Simulation summary

* InB4N4P in R3m: r2SCAN density of states within about 0.2 eV of the Fermi level 0.116 states/eV per atom
* HfTiNbGe in P4mm: r²SCAN+SOC density of states within about 0.2 eV of the Fermi level 0.714 states/eV per atom, mean Fermi velocity 3.406 10⁵ m/s
* Pt3ZnGa2 in P4/mmm: SCAN density of states within about 0.2 eV of the Fermi level 0.267 states/eV per atom
* Ta5V in Cmmm: WC density of states within about 0.2 eV of the Fermi level 1.466 states/eV per atom
* Ag4SnSb in P4/mmm: rev-vdW-DF2 density of states within about 0.2 eV of the Fermi level 0.350 states/eV per atom
* Mg2ZrTi in P4mm: rev-vdW-DF2 density of states within about 0.2 eV of the Fermi level 0.673 states/eV per atom, mean Fermi velocity 3.371 10⁵ m/s
* V5Ru in Cmmm: PBEsol density of states within about 0.2 eV of the Fermi level 0.952 states/eV per atom, shear modulus (Hill average) 74.38 GPa, Young's modulus (Hill average) 201.3 GPa, Poisson's ratio (Hill average) 0.353, longitudinal speed of sound in a polycrystal 6.542 km/s, transverse speed of sound in a polycrystal 3.119 km/s
* Ca2Pd3In in R-3m: rVV10 density of states within about 0.2 eV of the Fermi level 0.454 states/eV per atom
* CGe2Si2 in Imm2: r²SCAN+SOC density of states within about 0.2 eV of the Fermi level 0.033 states/eV per atom
* Ca2MgAl3 in R-3m: vdW-DF3-opt1 density of states within about 0.2 eV of the Fermi level 0.548 states/eV per atom
* KCO3 in R-3c: HISS (remark: doubtful: the average over energy may be far from the value at the Fermi level itself, and can even change the other way) density of states within about 0.2 eV of the Fermi level 1.063 states/eV per atom
* YPt3P in I4mm: optB88-vdW density of states within about 0.2 eV of the Fermi level 0.398 states/eV per atom
* hexagonal Sb2Te, -1.6% uniaxial strain along [1-100]: vdW-DF density of states within about 0.2 eV of the Fermi level 0.074 states/eV per atom, energy relative to the unstrained cell 1.103 meV/atom, uniaxial stress, positive in tension -0.609 GPa
* TiAlC2 in P4/mmm: r²SCAN-L density of states within about 0.2 eV of the Fermi level 0.543 states/eV per atom, mean Fermi velocity 4.215 10⁵ m/s
* TiNiGe in P4/nmm: WC density of states within about 0.2 eV of the Fermi level 0.505 states/eV per atom
* LaMn2SbAs in Cmcm: rev-vdW-DF2 density of states within about 0.2 eV of the Fermi level 0.690 states/eV per atom, spin polarisation near the Fermi level -7.45 %, largest spin moment on one atom 1.974 μB